{"compound": "Sc2AlN3", "space_group": "Cmcm", "system": "(001) surface, 8.7 Å film", "method": "LAK", "VBM depth below vacuum [eV]": 3.8}
{"compound": "HgTe", "space_group": "P3221", "system": "(10-10) surface, 13.7 Å film", "experimental value": "HgTe (F-43m): ionisation energy 5.5 eV (photoelectric threshold)", "method": "DFT-PBE", "VBM depth below vacuum [eV]": 4.8}
{"compound": "In3P2As", "space_group": "Imm2", "system": "(100) surface, 6.3 Å film", "method": "r2SCAN+D4", "VBM depth below vacuum [eV]": 5.3}
{"compound": "MgZnO2", "space_group": "R3m", "system": "(11-20) surface, 8.2 Å film", "method": "DFT-PBE", "VBM depth below vacuum [eV]": 5.5}
{"compound": "rhombohedral ordered GaP0.5As0.5 (11-20)", "space_group": "R3m", "system": "5.8 Å thick film", "method": "DFT-PBE", "VBM depth below vacuum [eV]": 5.1}
{"compound": "In3PAsSb", "space_group": "P3m1", "system": "(11-20) surface, 8.9 Å film", "method": "DFT-PBE", "VBM depth below vacuum [eV]": 4.9}
{"compound": "cubic aluminum nitride (110)", "space_group": "F-43m", "system": "13.9 Å thick film", "experimental value": "AlN (P63mc): ionisation energy 9.5 eV (air-exposed epitaxial film, unchanged after sputter and anneal, synchrotron ARUPS)", "method": "DFT-HSE06", "VBM depth below vacuum [eV]": 6.3}
{"compound": "GaAlInP3", "space_group": "P3m1", "system": "(11-20) surface, 5.9 Å film", "method": "DFT-HSE06", "VBM depth below vacuum [eV]": 5.9}
{"compound": "CdZnO2", "space_group": "Pmc21", "system": "(010) surface, 12.0 Å film", "method": "DFT-PBEsol", "VBM depth below vacuum [eV]": 5.6}
{"compound": "CdSe", "system": "(110) film, about 9 Å thick", "method": "WC", "VBM depth below vacuum [eV]": 5.7}
{"compound": "InGaPSb", "space_group": "P3m1", "system": "(11-20) surface, 4.2 Å film", "method": "DFT-PBEsol", "VBM depth below vacuum [eV]": 5.3}
{"compound": "ilmenite sodium antimonate (11-20)", "system": "8.0 Å thick film", "method": "optB88-vdW", "VBM depth below vacuum [eV]": 7.2}